crystal  case  functional  remark  result
amorphous In-Zn-O with In:Zn = 5:1  In atom (bonded to 6 O at 2.15 to 2.35 Å), quenched structure 3, no defects  HSE06 on r2SCAN geometries  such values missed their lab check, which had only other elements; a learned potential made the glass  quadrupole coupling C_Q of ¹¹⁵In 110 MHz
amorphous In-Ga-O with In:Ga = 1:1  In atom (bonded to 6 O at 2.09 to 2.28 Å), quenched structure 5, no defects  DFT (r2SCAN)  such values missed their lab check, which had only other elements; a learned potential made the glass  quadrupole coupling C_Q of ¹¹⁵In -121 MHz; field-gradient asymmetry η 0.61
amorphous In-Zn-O with In:Zn = 2:1  In atom (neighbours O at 2.07, 2.08, 2.09 and 2.13 Å; nearest metal Zn at 3.22 Å; 2.43 Å from the defect) at an O vacancy (charge +2; the missing O was bonded to 3 In; nearest metals In at 2.4 Å, In at 2.5 Å, Zn at 2.8 Å, In at 3.2 Å and In at 3.4 Å)  LAK on r2SCAN geometries  such values missed their lab check, which had only other elements; a learned potential made the glass; the sign means little, as η is near 1  quadrupole coupling C_Q of ¹¹⁵In 133 MHz; field-gradient asymmetry η 0.90
amorphous In-Ga oxide (In:Ga = 3:1)  In atom (bonded to 6 O; 3.06 Å from the defect) at interstitial H (charge -1; as H on metal; nearest metals In at 1.9 Å, In at 1.9 Å, In at 2.4 Å, In at 3.1 Å and In at 3.2 Å)  DFT (r2SCAN)  such values missed their lab check, which had only other elements; a learned potential made the glass; usually not the lowest form at this charge  quadrupole coupling C_Q of ¹¹⁵In 245 MHz; field-gradient asymmetry η 0.89